Simulation summary

Crystal	Space group	Method	Result
hexagonal Y₃Mg₃IrCuAl	#174	PBEsol+SOC	plasma frequency 3.0 eV; RMS Fermi speed 0.30 ×10⁶ m/s; N_↑(EF) + N_↓(EF) 0.82 per eV per atom; λ 0.43; transport electron-phonon coupling constant 0.53; λtr-weighted median phonon energy 12 meV
Cu2GeTe3	Imm2	PBEsol+SOC	plasma frequency 1.5 eV; RMS Fermi speed 0.39 ×10⁶ m/s; logarithmic average phonon frequency ω_log 8.3 meV; Allen–Dynes root-mean-square phonon frequency ω2 14 meV; λ⟨(ħω)²⟩ 29 meV²; phonon energy ħω where cumulative λ(ω) reaches λ/2 7.1 meV
PtIn2	Fm-3m	PBEsol+SOC	plasma frequency 7.5 eV; RMS Fermi speed 1.09 ×10⁶ m/s; N_↑(EF) + N_↓(EF) 0.39 per eV per atom; λ 0.33; transport electron-phonon coupling constant 0.30; λtr-weighted median phonon energy 12 meV
tetragonal Y₂Pd₂In	#127	DFT-r2SCAN	plasma frequency 3.6 eV; RMS Fermi speed 0.45 ×10⁶ m/s; N_↑(EF) + N_↓(EF) 0.52 per eV per atom; transport electron-phonon coupling constant 0.45; λtr-weighted median phonon energy 10 meV; phonon energy ħω below which 50% of the resistivity ρ(77 K) arises 9.7 meV
cubic CuInSn	#216	DFT-r2SCAN	plasma frequency 7.6 eV; RMS Fermi speed 1.18 ×10⁶ m/s; N_↑(EF) + N_↓(EF) 0.34 per eV per atom; λ 0.41; transport electron-phonon coupling constant 0.40; λtr-weighted median phonon energy 12 meV
cubic PuGe₃	#221	DFT-PBEsol	ħω_p for each spin channel 1.8 eV; density of states at the Fermi level per spin 0.86 per eV per atom; λe-ph (spin-up and spin-down carriers, each) 0.26; λtr (each spin) 0.44
hexagonal Y₃Ir₂In₃	#189	DFT-r2SCAN	Drude plasma frequency in the a direction 3.4 eV; plasma energy along the c axis 4.7 eV
orthorhombic MoCo₂B₄	#71	DFT-r2SCAN	plasma frequency 4.0 eV; RMS Fermi speed 0.44 ×10⁶ m/s; N_↑(EF) + N_↓(EF) 0.25 per eV per atom; λ 0.18; transport electron-phonon coupling constant 0.19; λtr-weighted median phonon energy 29 meV
tetragonal Nb₂Sn	#139	DFT-r2SCAN	plasma frequency 4.0 eV; RMS Fermi speed 0.52 ×10⁶ m/s; logarithmic average phonon frequency ω_log 19 meV; Allen–Dynes root-mean-square phonon frequency ω2 21 meV; λ⟨(ħω)²⟩ 130 meV²; phonon energy ħω where cumulative λ(ω) reaches λ/2 21 meV
trigonal BaLa₂Te₃	#164	PBEsol+SOC	Drude plasma frequency in the a direction 3.2 eV; plasma energy along the c axis 2.3 eV
BaSc2Sb2O	P4/mmm	DFT-r2SCAN	plasma frequency 1.8 eV; RMS Fermi speed 0.47 ×10⁶ m/s; N_↑(EF) + N_↓(EF) 0.14 per eV per atom; λ 0.16; transport electron-phonon coupling constant 0.17; λtr-weighted median phonon energy 22 meV
orthorhombic CaCuIn₂	#63	DFT-r2SCAN	plasma frequency 4.5 eV; RMS Fermi speed 0.78 ×10⁶ m/s; logarithmic average phonon frequency ω_log 11 meV; Allen–Dynes root-mean-square phonon frequency ω2 14 meV; λ⟨(ħω)²⟩ 49 meV²; phonon energy ħω where cumulative λ(ω) reaches λ/2 11 meV
tetragonal Ca₂Ni₆P₅	#139	DFT-r2SCAN	Drude plasma frequency in the a direction 4.5 eV; plasma energy along the c axis 3.3 eV
cubic La₄Sb₃	#220	DFT-r2SCAN	plasma frequency 2.1 eV; RMS Fermi speed 0.21 ×10⁶ m/s; logarithmic average phonon frequency ω_log 9.5 meV; Allen–Dynes root-mean-square phonon frequency ω2 11 meV; λ⟨(ħω)²⟩ 79 meV²; phonon energy ħω where cumulative λ(ω) reaches λ/2 9.4 meV
tetragonal LaRu₂Ge₂	#139	DFT-r2SCAN	plasma frequency 4.0 eV; RMS Fermi speed 0.55 ×10⁶ m/s; N_↑(EF) + N_↓(EF) 0.37 per eV per atom; λ 0.25; transport electron-phonon coupling constant 0.27; λtr-weighted median phonon energy 13 meV
cubic Ho₄PdGa₁₂	#229	DFT-r2SCAN	plasma frequency 3.6 eV; RMS Fermi speed 0.66 ×10⁶ m/s; N_↑(EF) + N_↓(EF) 0.20 per eV per atom; λ 0.30; transport electron-phonon coupling constant 0.30; λtr-weighted median phonon energy 14 meV
trigonal Ni₂In₃	#164	DFT-r2SCAN	plasma frequency 5.2 eV; RMS Fermi speed 0.76 ×10⁶ m/s; N_↑(EF) + N_↓(EF) 0.31 per eV per atom; λ 0.16; transport electron-phonon coupling constant 0.17; λtr-weighted median phonon energy 16 meV
Heusler MgNi₂Sn	-	PBEsol+SOC	plasma frequency 6.4 eV; RMS Fermi speed 0.68 ×10⁶ m/s; logarithmic average phonon frequency ω_log 13 meV; Allen–Dynes root-mean-square phonon frequency ω2 16 meV; λ⟨(ħω)²⟩ 76 meV²; phonon energy ħω where cumulative λ(ω) reaches λ/2 13 meV
cubic Nb₆RuIn	#200	DFT-r2SCAN	plasma frequency 3.5 eV; RMS Fermi speed 0.33 ×10⁶ m/s; logarithmic average phonon frequency ω_log 18 meV; Allen–Dynes root-mean-square phonon frequency ω2 20 meV; λ⟨(ħω)²⟩ 250 meV²; phonon energy ħω where cumulative λ(ω) reaches λ/2 17 meV
hexagonal SmCuCd	#189	DFT-r2SCAN	plasma frequency 4.0 eV; RMS Fermi speed 0.43 ×10⁶ m/s; N_↑(EF) + N_↓(EF) 0.70 per eV per atom; λ 0.50; transport electron-phonon coupling constant 0.52; λtr-weighted median phonon energy 10 meV
CrB-type ThPt	-	DFT-r2SCAN	Drude plasma frequency in the a direction 5.3 eV; b-axis plasma energy 4.8 eV; plasma energy along the c axis 5.3 eV
δ-Ni₂Al₃	-	DFT-r2SCAN	plasma frequency 5.4 eV; RMS Fermi speed 0.79 ×10⁶ m/s; N_↑(EF) + N_↓(EF) 0.24 per eV per atom; λ 0.13; transport electron-phonon coupling constant 0.14; λtr-weighted median phonon energy 28 meV
Ti3Mn2Pt	P4/mmm	DFT-r2SCAN	plasma frequency 3.3 eV; RMS Fermi speed 0.54 ×10⁶ m/s; logarithmic average phonon frequency ω_log 18 meV; Allen–Dynes root-mean-square phonon frequency ω2 24 meV; λ⟨(ħω)²⟩ 61 meV²; phonon energy ħω where cumulative λ(ω) reaches λ/2 21 meV
tetragonal HfNiAu	#107	PBEsol+SOC	Drude plasma frequency in the a direction 4.6 eV; plasma energy along the c axis 3.5 eV
orthorhombic DyPtSi	#62	DFT-r2SCAN	Drude plasma frequency in the a direction 3.5 eV; b-axis plasma energy 5.1 eV; plasma energy along the c axis 3.8 eV
Sr3Al2Sn2	Immm	PBEsol+SOC	plasma frequency 2.3 eV; RMS Fermi speed 0.47 ×10⁶ m/s; logarithmic average phonon frequency ω_log 13 meV; Allen–Dynes root-mean-square phonon frequency ω2 16 meV; λ⟨(ħω)²⟩ 69 meV²; phonon energy ħω where cumulative λ(ω) reaches λ/2 12 meV
ε-W₂C	-	DFT-r2SCAN	plasma frequency 5.1 eV; RMS Fermi speed 0.48 ×10⁶ m/s; N_↑(EF) + N_↓(EF) 0.54 per eV per atom; λ 1.11; transport electron-phonon coupling constant 1.09; λtr-weighted median phonon energy 14 meV
orthorhombic Sr₃Mg₆In₅	#71	DFT-r2SCAN	Drude plasma frequency in the a direction 3.8 eV; b-axis plasma energy 3.9 eV; plasma energy along the c axis 2.3 eV
orthorhombic CaRhSn₂	#63	DFT-r2SCAN	plasma frequency 4.2 eV; RMS Fermi speed 0.65 ×10⁶ m/s; logarithmic average phonon frequency ω_log 13 meV; Allen–Dynes root-mean-square phonon frequency ω2 15 meV; λ⟨(ħω)²⟩ 64 meV²; phonon energy ħω where cumulative λ(ω) reaches λ/2 13 meV
tetragonal GdMnSi	#129	DFT-PBEsol	plasma frequency of the majority-spin carriers 1.6 eV; Fermi-level DOS of majority-spin electrons 0.36 per eV per atom; e–ph coupling parameter λ_maj of majority-spin electrons 0.41; transport e-ph coupling strength of majority-spin electrons 0.43; ωp for minority-spin electrons 1.6 eV; density of states at the Fermi energy in the minority spin channel 0.42 per eV per atom
rhombohedral Sc₃Zr₅N₈	#166	DFT-r2SCAN	plasma frequency 6.6 eV; RMS Fermi speed 0.85 ×10⁶ m/s; logarithmic average phonon frequency ω_log 36 meV; Allen–Dynes root-mean-square phonon frequency ω2 43 meV; λ⟨(ħω)²⟩ 1100 meV²; phonon energy ħω where cumulative λ(ω) reaches λ/2 34 meV
hexagonal La₃NiPt₂In₃	#189	PBEsol+SOC	Drude plasma frequency in the a direction 2.5 eV; plasma energy along the c axis 3.8 eV